HSE06 hybrid DFT predicts that GaB2N3 in Cmc21 has a theoretical Eg of 5.05 eV.

DD-r2SCANH with spin-orbit coupling predicts that MoSe2 (molybdenum diselenide) in P31m, no. 157 has a theoretical Eg of 0.78 eV. Experimentally, MoSe2 (P63/mmc) has a band gap of 1.1 eV (indirect).

GW (G0W0@r2SCAN) predicts that CaMg3O4 in R-3m, no. 166 (start: r²SCAN) has a theoretical Eg of 7.42 eV.

r2SCAN+rVV10 predicts that Sc2O2Se in P63/mmc has a theoretical Eg of 1.47 eV.

r2SCAN meta-GGA predicts that ScSi (scandium monosilicide) in Pnma, no. 62 has a theoretical Eg of 0.00 eV. Measurements on ScSi (Cmcm) find a band gap of 0 eV (metallic, no gap).

r2SCAN+rVV10 gives Nb4Se9I4 in P4/nmm, no. 129 a theoretical Eg of 0.58 eV.

HSE06 hybrid DFT gives Ag8Cd3MnGe4Te8Se8 in C2 a theoretical Eg of 0.80 eV.

r2SCANh gives CuAl31As31At in R3m, no. 160 a theoretical Eg of 1.55 eV.

r2SCAN meta-GGA predicts that C15 PrPt2 (remark: 4f levels left out) has a theoretical Eg of 0.00 eV.

r2SCAN meta-GGA predicts that YMnFeSi2 in I-4m2 has a theoretical Eg of 0.00 eV.

HSE06 hybrid DFT gives pyrochlore-type indium disilicate a theoretical Eg of 3.71 eV.

DD-RSH-CAM gives h-magnesium oxide a theoretical Eg of 7.25 eV. Measurements on MgO (Fm-3m) find a band gap of 7.8 eV (direct).

r2SCAN meta-GGA gives Zr5CN4 in C2/m, no. 12 a theoretical Eg of 0.00 eV.

r2SCAN meta-GGA gives LaSi2 in P4332 a theoretical Eg of 0.00 eV. Experiment gives LaSi2 (C_c) a band gap of 0 eV (a metal, no gap).

r2SCAN+rVV10 predicts that Nb2CTeSe in P3m1 (no spin) has a theoretical Eg of 0.05 eV.

HSE06 hybrid DFT gives Al2TeSe2 in I41md, no. 109 a theoretical Eg of 3.29 eV.